| Compound | Symmetry | Case | Theory | Remark | Result |
|---|---|---|---|---|---|
| ordered Hf0.5Zr0.5O2 | No. 4 | interstitial Co atom, an ordered alloy | DD-RSH-CAM | this charge state isn't settled | shortest Co–O bond length, q = +5 1.81 Å; shortest Co–O bond length, q = +3 1.83 Å; shortest Co–O bond length, q = +2 1.91 Å; shortest Co–O bond length, q = +1 1.97 Å; shortest Co–O bond length, q = 0 1.96 Å; shortest Co–O bond length, q = -1 2.02 Å |
| polar orthorhombic HfO2 | No. 29 | interstitial Co atom | r²SCAN | - | shortest Co–O bond length, q = -3 1.99 Å |
| ferroelectric LiTaO3 | R3c | interstitial Co | r²SCAN | - | shortest Co–O bond length, q = +4 1.84 Å; shortest Co–O bond length, q = +3 1.90 Å; shortest Co–O bond length, q = +2 2.02 Å; shortest Co–O bond length, q = +1 2.11 Å |
| macedonite (PbTiO3) | - | Co substitutional on Ti | HSE | this charge state isn't settled | shortest Co–O bond length, q = +3 1.78 Å; Co off-site displacement, q = +3 0.16 Å |